Compound	Space group	System	Theory	Semilocal ionisation potential IP = E$_{vac}$ − E$_{V}$ [eV]	Semi-local DFT electron affinity (EA) [eV]
monoclinic Al$_{2}$Cu$_{2}$SeS$_{3}$	Pm, No. 6	(100) slab	r²SCAN+rVV10	4.92	3.21
delafossite ScAgO$_{2}$	-	(01$\bar{1}$2) slab	r²SCAN	5.57	3.02